Simulation summary

According to DFT (LDA), a 3-layer stack of BN in Ab Bc Ca stacking (site letters run upward, cations lowercase and anions uppercase, external field D/ε0 measured along the upward surface normal, nuclei fixed) (remark: not checked against measurements) has a calculated energy gap in an applied field of 2 V/nm of 4.180 eV.

At the DFT (LDA) level, a van der Waals stack of 3 MoSe₂ monolayers in an AbA–CaC–AbA arrangement (site letters run upward, cations lowercase and anions uppercase, external field D/ε0 measured along the upward surface normal, nuclei fixed) (remark: not checked against measurements) shows a calculated energy gap in an applied field of 2 V/nm of 0.889 eV.

At the DFT (LDA) level, double-layer MoSSe with AbA BcB stacking order and S-terminated outer surfaces (planes S, Mo, Se, Se, Mo, S) (site letters run upward, cations lowercase and anions uppercase, external field D/ε0 measured along the upward surface normal, nuclei fixed) (remark: not checked against measurements) shows a calculated energy gap in an applied field of 2 V/nm of 1.234 eV.

At the DFT-PBEsol level, an α-In2Se3-type monolayer of In2S3 in its polar form (the polar form is taken with its fourfold metal below and sixfold above, in an applied vertical field D/ε0, positive upward, atoms held fixed) (remark: not checked against measurements) shows a calculated energy gap in an applied field of 2 V/nm of 1.101 eV.

At the DFT (LDA) level, a parallel-aligned InSe homobilayer with AbbA-BccB stacking order (site letters run upward, cations lowercase and anions uppercase, external field D/ε0 measured along the upward surface normal, nuclei fixed) (remark: not checked against measurements) shows a calculated energy gap in an applied field of 2 V/nm of 1.055 eV.